Calculated properties

crystal  space group  system  functional  remark  result
GaAl3P3Sb  Pmm2  -  r2SCAN  -  atomic volume 22.5 A^3/atom
Pd5Ge7 (palladium germanide)  I4mm  -  SevenNet-l3i5 (machine-learned potential)  -  C44 14.10 GPa; polycrystalline Poisson's ratio ν (Hill average) 0.426; isotropic aggregate VP 4.064 km s⁻¹; transverse elastic wave velocity in the polycrystal 1.462 km s⁻¹; ΘD (elastic) 189.2 K
BaCe2Se3 (barium cerium selenide)  P-3m1  -  r2SCAN  doubtful  atomic volume 30.1 A^3/atom
GaAl3P2Sb2  R3m  -  PBEsol  -  atomic volume 24.5 A^3/atom
LaSc2Ga3  P4/mmm  +1.6% biaxial strain in the (001) plane  PET-OMAD-S (machine-learned potential)  without LO-TO splitting  top zone-centre optical mode 214 cm^-1
TaTiC2 (tantalum titanium carbide)  Pmmn  -  PBEsol  -  bulk resistivity at room temperature 13.9 μΩ·cm
Ca2MgSe3 (calcium magnesium selenide)  Immm  -  GW (G0W0 from r²SCAN)  -  calculated energy band gap 4.01 eV
CaMgIn  P4/nmm  at 1 GPa  PET-OMat-S (machine-learned potential)  without LO-TO splitting  top zone-centre optical mode 233 cm^-1
Cd2MnS3 (cadmium manganese sulfide)  P63mc  +3% biaxial (11-20) strain at constant perpendicular cell length  PBEsol  not the ground state; without LO-TO splitting  top zone-centre optical mode 298 cm^-1
AlPSiSe  P3m1  -  RS-DDH  -  calculated smallest valence-to-conduction band gap at the same k-point 2.610 eV
KAg2Sb (potassium silver antimonide)  Fm-3m  -  r2SCAN  without LO-TO splitting  top zone-centre optical mode 175 cm^-1
VCoSi (vanadium cobalt silicide)  F-43m  -  DD-RSH-CAM  -  calculated energy band gap 1.31 eV
Rh-Zn-Ag-Ga compound Rh6ZnAgGa4  I4/mmm  -  r2SCAN  -  formation energy from the elements -0.56 eV atom⁻¹
TaV2S6 (tantalum vanadium sulfide)  R-3  -  rVV10  -  formation energy from the elements -1.04 eV atom⁻¹
Ni-Pd-Co compound NiPd3Co4  C222  -  PET-OMat-S (machine-learned potential)  -  lowest Γ-point phonon frequency excluding acoustic modes (imaginary reported as negative) 68.75 cm^-1
SrScS2Cl  C2/m  -  evGW0@r²SCAN  -  calculated energy band gap 4.21 eV